| Crystal | Space group | Method | Computed energy band gap [eV] |
|---|---|---|---|
| BiScSnO₅ | C2/c, #15 | r2SCAN+rVV10 | 2.68 |